r2SCAN+rVV10//rev-vdW-DF2 gives the reaction Mo(NH)(PF3)* → MoN(PF3)* + H* on Mo/N-terminated β-Mo2N(001) (remark: this method puts whole depositions too far uphill) a ΔE_rxn (species adsorbed separately) of 0.43 eV.

rev-vdW-DF2//r2SCAN+rVV10 gives the reaction O-H* + Ru(tmm)(CO)3 → O-Ru(CO)3(tmm·H)* (Ru(tmm)(CO)3 = tricarbonyl(trimethylenemethane)ruthenium) at a full inhibitor layer of (tert-butyl)(dimethylamino)dimethylsilane (bound by SiMe2(tBu)(NMe2) + H* → SiC6H15* + C2H7N; 2.1 per nm²) on a-SiO2 with an OH site density of 4.1 sites/nm² (cell footprint 1.45 nm²) (remark: not checked against measurements; one patch of a glass that a learned potential made; the slab has a lower form) a reaction energy before product desorption, relative to the separated reactants of 0.50 eV.

rev-vdW-DF2//r2SCAN+rVV10 gives the reaction [C2H3O2]* + Ru(C6H6)(chd) → [C2H3O2]Ru(C6H6)* + chd (Ru(C6H6)(chd) = (benzene)(1,3-cyclohexadiene)ruthenium) at a full inhibitor layer of acetic acid (bound by AcOH → C2H3O2* + ½ H2; 7.6 per nm²), less one molecule per cell, on Ru (0001), bare (cell footprint 1.57 nm²) (remark: not checked against measurements) an E(separated products) − E(separated reactants) of 2.66 eV.

RPBE//rev-vdW-DF2 predicts that the reaction Mo(C6H6)* → Mo* + C6H6* on Mo(110) precovered with 4.5 CN per nm² (1.12 nm² of surface per periodic cell) (remark: this method puts whole depositions too far uphill; the layer rearranges into a higher form than its reference, and a lower one may exist) has a ΔE_rxn (species adsorbed separately) of 1.15 eV.

RPBE//r2SCAN+rVV10 gives the etch step (*Si)2(*SiF)Si• + F2(g) → (*Si)2(*SiF)SiF + F(g) (the dangling bond taking F from F2) on silicon (100)-(2×1) with a single fluorine on each dimer atom (simulation cell with a 1.18 nm² cross-section parallel to the surface) (remark: not checked against measurements; other bonds change too; the path was followed in a higher electronic state) an energy change from the separated reactants to the products as adsorbed, desorption not included of -6.85 eV and a desorption energy of the product molecule of 3.32 eV.

rev-vdW-DF2//r2SCAN+rVV10 predicts that the reaction Ru(EtCp)2 → C14H17Ru* + H* (by C-H scission, on the surface's metal atoms; Ru(EtCp)2 = bis(ethylcyclopentadienyl)ruthenium) at a full inhibitor layer of dichlorodimethylsilane (bound by SiMe2Cl2 → SiC2H6Cl* + Cl*; 1.7 per nm²), less one molecule per cell, on clean (100) surface of TiN (cell footprint 1.78 nm²) (remark: not checked against measurements; its electronic state is in doubt; other bonds change too) has a reaction energy before product desorption, relative to the separated reactants of -0.04 eV.

RPBE//rev-vdW-DF2 predicts that the reaction Ni(tmeda)* → Ni(CH3N(CH3)CH2CHN(CH3)CH3)* + H* on Ni-terminated δ-Ni2Si(100) (axes b < a < c) (tmeda: tetramethylethylenediamine) (remark: this method puts whole depositions too far uphill) has a ΔE_rxn (species adsorbed separately) of 0.41 eV.

HSE06-D3(BJ)//r2SCAN+rVV10 predicts that the reaction [C4H10O3P]* + Ru(tmm)(CO)3 → [C4H10O3P]Ru(tmm)(CO)2* + CO (Ru(tmm)(CO)3 = tricarbonyl(trimethylenemethane)ruthenium) at a full inhibitor layer of butylphosphonic acid (bound by BuPO3H2 + OH* → PC4H10O3* + H2O; 1.4 per nm²), less one molecule per cell, on amorphous WO3 with 4.1 OH per nm² (a model of tungsten's native oxide) (1.46 nm² cell) (remark: not checked against measurements; one patch of a glass that a learned potential made) has a reaction energy before product desorption, relative to the separated reactants of 1.01 eV and an E(separated products) − E(separated reactants) of 1.27 eV.

optB88-vdW//rev-vdW-DF2 predicts that the dissociation of adsorbed CH3CH2CH2 into adsorbed CH3CHCH2 and H on Rh(111) (remark: not checked against measurements) has a ΔE_rxn (species adsorbed separately) of -0.44 eV.

ωB97M-V//r2SCAN+rVV10 predicts that the reaction [C6H6N]* + Hf(MeCp)2Me2 → Me* + [C6H6N]Hf(MeCp)2Me (Hf(MeCp)2Me2 = dimethylbis(methylcyclopentadienyl)hafnium) at a full inhibitor layer of aniline (bound by aniline + OH* → C6H6N* + H2O; 4.2 per nm²) on a-HfO2 with an OH site density of 6.7 sites/nm² (cell footprint 1.19 nm²) (remark: not checked against measurements; one patch of a glass that a learned potential made) has a reaction energy before product desorption, relative to the separated reactants of -0.86 eV and an E(separated products) − E(separated reactants) of 0.49 eV.

r2SCAN+rVV10//rev-vdW-DF2 gives the formation of Ti(N(CH3)2)2Cl* and Al(CH3)2Cl* from Ti(N(CH3)2)2Cl2* and Al(CH3)2* on the Al termination of Al3Ti(110) (remark: this method puts whole depositions too far uphill; an adsorbate has partly split) a ΔE_rxn (species adsorbed separately) of 0.26 eV.

RPBE//rev-vdW-DF2 gives the reaction cyclo[CH2CH2CH2CH2CH2CH2CH2CH]* → cyclo[CH2CH2CH2CH2CH2CH2CHCH]* + H* on Cu(111) (remark: not checked against measurements) a ΔE_rxn (species adsorbed separately) of -0.30 eV.

r2SCAN+rVV10//rev-vdW-DF2 gives the reaction SiCl* + H* → HCl* + Si* on Si-terminated hexagonal MoSi2(10-11) (remark: not checked against measurements) a ΔE_rxn (species adsorbed separately) of 1.44 eV.

r2SCAN+rVV10//rev-vdW-DF2 gives dissociation of adsorbed AlH(CH3)Cl into AlH(CH3)* and Cl* on Al-terminated RuAl(100) (remark: this method puts whole depositions too far uphill) a ΔE_rxn (species adsorbed separately) of 0.73 eV.

RPBE//r2SCAN+rVV10 predicts that the reaction NH3(g) → NH2* + H* (dissociative adsorption) at the two atoms of one dimer (bare Ge and bare Ge) on clean Si(001)-2×1 (2.36 nm² cell) (remark: not checked against measurements) has a reaction energy relative to the separated reactants of -0.41 eV.

r2SCAN+rVV10 predicts that the reaction N-H* + Ru(tmm)(CO)3 → N-Ru(CO)3(tmm·H)* (Ru(tmm)(CO)3 = tricarbonyl(trimethylenemethane)ruthenium) at a full inhibitor layer of 2,2,6,6-tetramethyl-3,5-heptanedione (enol) (bound by Hthd + NH2* → C11H19O2* + NH3; 1.7 per nm²), less one molecule per cell, on non-crystalline Si3N4 with 4.3 surface NH2 and 4.3 surface NH per square nanometer (cell footprint 1.16 nm²) (remark: not checked against measurements; its edge-sharing tetrahedra may be unusually reactive; one patch of a glass that a learned potential made; the reference layer relaxed to a lower form; the slab has a lower form) has a reaction energy before product desorption, relative to the separated reactants of -0.13 eV.